Calculated properties

| Formula | Symmetry | System | Functional | Remark | Result |
|---|---|---|---|---|---|
| interstitial N at the coincidence interface of B20 CoSi(001) with Ta-terminated WC-type TaN(0001) | - | one solute atom per 1.54 nm², matched at 8:21 surface cells, rotated by 0°, TaN strained by -0.5% and -1.5% | GGA-PBEsol | the same calculation in r2SCAN missed its lab check; an idealized interface, with no sites tried inside the TaN; the interface was relaxed in a higher electronic state; the conductor would break within itself first | Δ(2γ_int) per solute atom in the Rice-Wang model, solute on the CoSi fracture surface (negative = embrittling) 1.04 eV |
| bixbyite In2O3 | Ia-3 | C on O's site next to W on In's site, charge +3, C1 symmetry, local vibrational mode: the highest of 2 found about its light atoms, mainly a stretch of W-C | r²SCAN | its lab check passed, but had no case like this | mode frequency (harmonic) 906 cm^-1; harmonic frequency with ¹³C substituted for ¹²C at the defect C atom 877 cm^-1; harmonic vibrational frequency with ¹⁸O substituted for ¹⁶O at an O site 1.52 Å from the defect C atom 903 cm^-1 |
| clean Co(0001) | - | surface Co atom (bonded to 9 Co, and to Mo of the adsorbate; 0.2 Å below the adsorbate-free surface's top heavy atom) beside reacted MoCl5 (split into Cl4Mo (on Co) and Cl (on Co)), coverage 1.19 per nm² | PBEsol ΔSCF on r2SCAN+rVV10 geometries | its lab check passed, but had no case like this; other products may be lower; about the mean of a spin-split line | Co 2p3/2 binding energy shift relative to the substrate peak 0.25 eV |
| F-Si(100)(2×1) with one Si-F bond on each dimer atom | - | recoil ejection of SiF from the surface, kick along the outward normal to the group SiF as a whole, which has 3 Si-Si bonds to the surface and whose Si lies 1.51 Å below the highest atom, 1.18 nm² cell at 0 K, one trajectory after a recoil of 8.553 eV | r2SCAN molecular dynamics | - | restoring force on the SiF group at t = 101.93 fs 0.59 eV/Å; restoring force on the SiF group at t = 124.7 fs 0.40 eV/Å |